Simulation summary

Compound	Symmetry	Case	Theory	Remark	Result
diamond cubic Si	Fd-3m	Be on Si's site, in its lowest form at each charge	DFT-HSE06	-	relaxation volume of the defect with charge -2, electron chemical potential at the VBM -7.5 Å^3; Ω<sub>rel</sub> for q = -2 with E<sub>F</sub> at the conduction-band minimum -1.8 Å^3; linear strain dependence of the formation energy under in-plane biaxial tension on (001), defect charge -2, Fermi level pinned at the valence band edge 58 meV/%; linear coefficient of E<sub>f</sub>(ε) for uniaxial stress in the [110] direction, ε > 0 in tension, charge state -2, ε<sub>F</sub> at the VBM 27 meV/%
diamond-cubic Ge	Fd-3m	interstitial Cu, in its lowest form at each charge	DD-r2SCAN	-	relaxation volume of the defect with charge +1, electron chemical potential at the VBM 9.2 Å^3; Ω<sub>rel</sub> for q = +1 with E<sub>F</sub> at the conduction-band minimum 17.0 Å^3; linear strain dependence of the formation energy under in-plane biaxial tension on (001), defect charge +1, Fermi level pinned at the valence band edge -55 meV/%; linear coefficient of E<sub>f</sub>(ε) for uniaxial stress in the [110] direction, ε > 0 in tension, charge state +1, ε<sub>F</sub> at the VBM -27 meV/%
InGaZnO4	P2/m	N on O's site next to N on O's site, with its cations ordered, in its lowest form at each charge	DD-r2SCAN	the pair may not be bound; not checked against measurements	relaxation volume of the defect with charge -2, electron chemical potential at the VBM 2.5 Å^3; Ω<sub>rel</sub> for q = -2 with E<sub>F</sub> at the conduction-band minimum -4.9 Å^3; linear strain dependence of the formation energy under in-plane biaxial tension on (001), defect charge -2, Fermi level pinned at the valence band edge -155 meV/%; linear coefficient of E<sub>f</sub>(ε) for uniaxial stress in the [100] direction, ε > 0 in tension, charge state -2, ε<sub>F</sub> at the VBM -42 meV/%
sinoite (Si<sub>2</sub>N<sub>2</sub>O)	-	point defect Co<sub>Si</sub>, global-minimum configuration found for each charge state	DFT-r2SCAN	not checked against measurements	relaxation volume of the defect with charge -1, electron chemical potential at the VBM 10.5 Å^3; Ω<sub>rel</sub> for q = -1 with E<sub>F</sub> at the conduction-band minimum -0.2 Å^3
4H-SiC	-	O<sub>i</sub>–O<sub>C</sub> complex, global-minimum configuration found for each charge state	DFT-r2SCAN	not checked against measurements	relaxation volume in charge state 0 10.0 Å^3; biaxial strain coefficient of the formation energy, (001) plane, tensile strain positive, charge state q = 0 -259 meV/%; strain derivative of the defect formation energy for uniaxial stress along [100] (tensile strain positive), charge state 0, minimum over defect orientations -148 meV/%; highest slope of formation energy vs. tensile strain among defect orientations, uniaxial stress along [100], charge 0 -14 meV/%
L12 Al3Sc	Pm-3m	Zn on Sc's site	RPBE	not checked against measurements	defect relaxation volume 0.2 Å^3; formation energy sensitivity to equibiaxial tensile strain in the (001) plane, ∂E<sub>form</sub>/∂ε -2 meV/%; slope of defect formation energy vs. axial tensile strain, uniaxial stress in the [100] direction -1 meV/%
C	Fd-3m	V<sub>C</sub>–As<sub>C</sub> complex, global-minimum configuration found for each charge state	DFT-HSE06	-	relaxation volume in charge state 0 5.0 Å^3; minimum dE_f/dε over defect orientations for biaxial tensile strain in the (001) plane, charge state 0 -298 meV/%; maximum dE_f/dε over defect orientations for biaxial tensile strain in the (001) plane, charge state 0 -238 meV/%; strain derivative of the defect formation energy for uniaxial stress along [110] (tensile strain positive), charge state 0, minimum over defect orientations -320 meV/%; highest slope of formation energy vs. tensile strain among defect orientations, uniaxial stress along [110], charge 0 39 meV/%
monoclinic ZrO<sub>2</sub>	P2<sub>1</sub>/c	N<sub>O</sub>–F<sub>O</sub> complex, global-minimum configuration found for each charge state	DFT-r2SCAN	not checked against measurements	relaxation volume in charge state 0 2.4 Å^3; biaxial strain coefficient of the formation energy, (001) plane, tensile strain positive, charge state q = 0 -35 meV/%; strain coefficient of the formation energy for uniaxial stress along [100], tension positive, charge state q = 0 -26 meV/%
ZnO	-	point defect Ge<sub>Zn</sub>, global-minimum configuration found for each charge state	DD-r2SCAN	not checked against measurements	relaxation volume of the defect with charge +2, electron chemical potential at the VBM 5.3 Å^3; Ω<sub>rel</sub> for q = +2 with E<sub>F</sub> at the conduction-band minimum 10.3 Å^3; linear strain dependence of the formation energy under in-plane biaxial tension on (001), defect charge +2, Fermi level pinned at the valence band edge -82 meV/%; linear coefficient of E<sub>f</sub>(ε) for uniaxial stress in the [100] direction, ε > 0 in tension, charge state +2, ε<sub>F</sub> at the VBM -23 meV/%
PtSi	Pnma	point defect Cl<sub>Si</sub>	DFT-PBEsol	the crystal distorts easily, so it may depend on the cell	ΔV<sub>rel</sub>, 192-site supercell 9.3 Å^3; separation between the defect atom and its nearest Pt neighbour 2.51 Å; displacement of the Cl defect atom from its site center 0.51 Å; Bader charge on the Cl point-defect atom -0.41 e
MgO	-	point defect Y<sub>Mg</sub>, global-minimum configuration found for each charge state	DFT-r2SCAN	not checked against measurements	relaxation volume of the defect with charge +1, electron chemical potential at the VBM 13.0 Å^3; Ω<sub>rel</sub> for q = +1 with E<sub>F</sub> at the conduction-band minimum 22.8 Å^3; linear strain dependence of the formation energy under in-plane biaxial tension on (001), defect charge +1, Fermi level pinned at the valence band edge -187 meV/%; linear coefficient of E<sub>f</sub>(ε) for uniaxial stress in the [110] direction, ε > 0 in tension, charge state +1, ε<sub>F</sub> at the VBM -89 meV/%
Mo	Im-3m	point defect Ar<sub>i</sub>, lowest-energy site, Ar coordinated by 4 Mo	DFT-r2SCAN	rough, from a coarse k-mesh	defect relaxation volume 21.9 Å^3